Computed values

formula; case; functional; remark; transition level above valence band of amorphous Al2O3 (+4/+2) [eV]
oxygen vacancy with 2 incorporated hydrogen atoms near the interface of amorphous Al₂O₃ on amorphous SiO₂; distance from interface 1 into the amorphous SiO₂: 1.7 Å; HISS; "one site in one model; the passivant doesn't stay bonded at the defect; includes a wider rearrangement of the stack; an unsure charge correction; the same calculation in HSE06 missed its lab check"; 2.20